Simulation summary

- reduced-density amorphous InGaZnO4 (ρ = 5.24 g cm⁻³), O atom (bonded to 2 Ga and 1 Zn; to 2 Ga and 2 Zn without the defect; 2.70 Å from the defect) at an O vacancy holding two H (charge 0; as two H on metals; the missing O was bonded to 2 Ga and 1 Zn; nearest metals Ga at 1.7 Å, Ga at 1.9 Å, Zn at 3.4 Å, In at 3.9 Å and Ga at 4.1 Å): DFT (r2SCAN) (remark: not checked against measurements; a learned potential made the glass; with the core hole its sign may differ) O 1s BE shift (initial state only) vs. mean O BE of the defect-free film 0.36 eV, initial-state oxygen 1s core-electron binding energy minus that of the same atom without the defect 0.01 eV